First-principles data

zinc-blende GaP (F-43m), Mg on Ga's site next to O on P's site, charge 0, atom: P with 3 Ga at 2.32 to 2.35 Å and 1 Mg at 2.52 Å, 2.5 Å from the defect | PBEsol ΔSCF on r2SCAN geometries (remark: such values missed their lab check, which had only other elements; one k-point can split like atoms by about 0.3 eV) | core-level P 2p binding-energy shift (relative to the perfect crystal): -0.50 eV